Computed values

## tetragonal Hf<sub>4</sub>CN<sub>3</sub> in I4/mmm, no. 139
r²SCAN results
E<sub>f</sub>: -1.74 eV/atom

## triclinic Gd<sub>5</sub>Sc<sub>3</sub>O<sub>12</sub> in P1, no. 1
r²SCAN results
E<sub>f</sub>: -3.76 eV/atom